Computed values

Ta<sub>3</sub>W (Immm, orthorhombic), strained +3.6% in shear between [100] and [010]; r2SCAN meta-GGA; density of states N(E) averaged over approximately E<sub>F</sub> ± 0.2 eV: 0.889 states/eV per atom; average Fermi velocity: 5.038 10⁵ m/s; elastic strain energy: 4.135 meV/atom; shear stress: 2.114 GPa
A15 V3Au (Pm-3n), +1% uniaxial strain along [110]; MS-B86bl; density of states N(E) averaged over approximately E<sub>F</sub> ± 0.2 eV: 1.614 states/eV per atom
RuPd2NiSi4 (Pm); r2SCAN+rVV10; density of states N(E) averaged over approximately E<sub>F</sub> ± 0.2 eV: 0.215 states/eV per atom
Ta<sub>4</sub>W (I4/m, tetragonal); HSE06 hybrid DFT; density of states N(E) averaged over approximately E<sub>F</sub> ± 0.2 eV: 0.796 states/eV per atom
Au<sub>3</sub>Cu<sub>3</sub>Pt<sub>2</sub> (P2/m, monoclinic); DFT (PBEsol); density of states N(E) averaged over approximately E<sub>F</sub> ± 0.2 eV: 0.393 states/eV per atom
BiSSc (P4/nmm, tetragonal); WC (remark: doubtful: the k-mesh, or the interpolation on it, may be too coarse); density of states N(E) averaged over approximately E<sub>F</sub> ± 0.2 eV: 0.123 states/eV per atom
Co<sub>2</sub>Ge<sub>4</sub>Nb<sub>3</sub> (C2/m, monoclinic); r2SCAN meta-GGA; density of states N(E) averaged over approximately E<sub>F</sub> ± 0.2 eV: 0.479 states/eV per atom; spin polarisation in the vicinity of the Fermi level: 1.13 %; largest local spin magnetic moment μ<sub>spin</sub>: 0.789 μ_B
TaMo2 (Fd-3m); HSE06 hybrid DFT; density of states N(E) averaged over approximately E<sub>F</sub> ± 0.2 eV: 0.638 states/eV per atom